First-principles data

Q: What does HSE06 hybrid DFT give for O vacancy with added H near the amorphous SiO2/amorphous InGaZnO4 interface (model 2) (in the amorphous InGaZnO4, 2.1 Å away from interface 2) (remark: one site in one model; a lower structure may be missing; the passivant doesn't stay bonded at the defect; its depth differs with its charge; not checked against measurements)?
A: The binding energy Eb referenced to an isolated H atom, positive for a bound state, for the Fermi level at the valence band maximum of amorphous InGaZnO4 is 5.10 eV, the energy gain on capture of a free H atom (positive if bound), Fermi level at the centre of the a-InGaZnO4 gap is 3.79 eV and the energy gain on capture of a free H atom (positive if bound), Fermi level at the a-InGaZnO4 conduction band minimum is 2.48 eV.

Q: What does HSE06 hybrid DFT give for Ge on Ga's site with added H near the interface of amorphous Al2O3 on amorphous InGaZnO4 (2.2 Å into the amorphous InGaZnO4 from interface 1) (remark: one site in one model; not checked against measurements)?
A: The binding energy Eb referenced to an isolated H atom, positive for a bound state, for the Fermi level at the valence band maximum of amorphous InGaZnO4 is 5.65 eV, the energy gain on capture of a free H atom (positive if bound), Fermi level at the centre of the a-InGaZnO4 gap is 4.34 eV and the energy gain on capture of a free H atom (positive if bound), Fermi level at the a-InGaZnO4 conduction band minimum is 3.03 eV.

Q: What does HISS give for Al on Ga's site with added H near the interface of amorphous HfO2 on amorphous InGa3Zn2O8 (1.1 Å into the amorphous InGa3Zn2O8 from interface 1) (remark: one site in one model; not checked against measurements)?
A: The binding energy Eb referenced to an isolated H atom, positive for a bound state, for the Fermi level at the valence band maximum of amorphous InGa3Zn2O8 is 6.47 eV, the energy gain on capture of a free H atom (positive if bound), Fermi level at the centre of the a-InGa3Zn2O8 gap is 4.57 eV and the energy gain on capture of a free H atom (positive if bound), Fermi level at the a-InGa3Zn2O8 conduction band minimum is 2.66 eV.

Q: What does HISS give for a Si vacancy with added H near the interface of SiO2 on the polar faces of 4H-SiC (interface 1 (SiO2 on the silicon face, (0001), of 4H-SiC), 3.2 Å into the 4H-SiC) (remark: one site in one model; the defect moves or rebonds away from this site; a broken-symmetry spin state; not checked against measurements)?
A: The energy gain on capture of a free H atom (positive if bound) without change of the charge state 0 is 4.82 eV.

Q: What does HISS give for an O dangling bond (backed by one Si) with added H near the interface of SiO2 on Si(001) (model 2) (in the amorphous SiO2, 3.8 Å away from interface 2) (remark: one site in one model; a lower structure may be missing; the same calculation in HSE06 missed its lab check)?
A: The energy gain on capture of a free H atom (positive if bound) without change of the charge state 0 is 5.46 eV.

Task: estimate the r2SCAN meta-GGA result for V_O–H complex near the a-Al2O3/a-InGa3Zn2O8 interface (in the amorphous InGa3Zn2O8, 4.9 Å away from interface 1) (remark: one site in one model; not checked against measurements).
Answer: energy gain on capture of a free H atom (positive if bound) without change of the charge state +1 2.81 eV

Q: What does HISS give for a Si dangling bond (backed by three N) with added H near the interface of SiO2 on Si3N4 (model 2) (in the amorphous Si3N4, 5.4 Å away from interface 1) (remark: one site in one model; the defect moves or rebonds away from this site; a lower structure may be missing; not checked against measurements)?
A: The energy gain on capture of a free H atom (positive if bound), Fermi level at the centre of the a-Si3N4 gap is 2.95 eV and the energy gain on capture of a free H atom (positive if bound), Fermi level at the a-Si3N4 conduction band minimum is 0.32 eV.

Task: estimate the HSE06 hybrid DFT result for V_In–H complex near the a-HfO2/a-In3GaZn2O8 interface (in the amorphous In3GaZn2O8, 3.2 Å away from interface 1) (remark: one site in one model; includes a wider rearrangement of the stack; a broken-symmetry spin state; not checked against measurements).
Answer: energy gain on capture of a free H atom (positive if bound) without change of the charge state +2 4.90 eV and binding energy Eb referenced to an isolated H atom, positive for a bound state, for the Fermi level at the valence band maximum of amorphous In3GaZn2O8 4.90 eV

Q: What does r2SCAN meta-GGA give for a Si vacancy with added H near the interface of HfO2/SiO2 on Si0.75Ge0.25(001) strained to Si (depth 3.1 Å in Si0.75Ge0.25 from interface 1, upper Si0.75Ge0.25(001)/SiO2 interface) (remark: one site in one model; the defect moves or rebonds away from this site; an unsure charge correction; not checked against measurements)?
A: The binding energy relative to an isolated H atom (positive if bound) with the Fermi level at the valence band maximum of Si0.75Ge0.25 is 0.19 eV, the E_bind(H) (isolated-atom reference, exothermic positive, EF at midgap of Si0.75Ge0.25) is -0.89 eV and the binding energy relative to an isolated H atom with the Fermi level at the conduction band minimum of Si0.75Ge0.25 (positive = bound) is -1.75 eV.

Q: What does HSE06 hybrid DFT give for W on In's site with added H near the interface of amorphous Al2O3 on bixbyite In2O3(001) (3.7 Å into the bixbyite In2O3 from interface 1) (remark: one site in one model; the passivant doesn't stay bonded at the defect; not checked against measurements)?
A: The energy gain on capture of a free H atom (positive if bound) without change of the charge state +3 is 2.20 eV, the energy gain on capture of a free H atom (positive if bound) without change of the charge state +2 is 1.77 eV, the E_bind referenced to a free H atom (Fermi energy at the VBM of bixbyite-phase In2O3, positive if favorable) is 4.29 eV, the H removal energy referenced to the free atom at EF = (Ec + Ev)/2 of bixbyite In2O3 (positive if bound) is 2.99 eV and the E_bind(H) (isolated-atom reference, exothermic positive, EF = E_CBM of bixbyite In2O3) is 2.02 eV.

Task: estimate the r2SCAN meta-GGA result for V_O–H complex near the a-HfO2/a-InGaZn4O7 interface (in the amorphous HfO2, 1.8 Å away from interface 1) (remark: one site in one model; the defect moves or rebonds away from this site; a lower structure may be missing; the passivant doesn't stay bonded at the defect; not checked against measurements).
Answer: binding energy Eb referenced to an isolated H atom, positive for a bound state, for the Fermi level at the valence band maximum of amorphous InGaZn4O7 4.48 eV, energy gain on capture of a free H atom (positive if bound), Fermi level at the centre of the a-InGaZn4O7 gap 3.82 eV and energy gain on capture of a free H atom (positive if bound), Fermi level at the a-InGaZn4O7 conduction band minimum 3.16 eV

Task: estimate the r2SCAN meta-GGA result for V_O–H complex near the a-Al2O3/a-In3GaZn2O8 interface (in the amorphous In3GaZn2O8, 1.3 Å away from interface 1) (remark: one site in one model; a nearby site is lower; a lower state of another sort isn't counted; a lower structure may be missing; the passivant doesn't stay bonded at the defect; not checked against measurements).
Answer: energy gain on capture of a free H atom (positive if bound) without change of the charge state +2 2.33 eV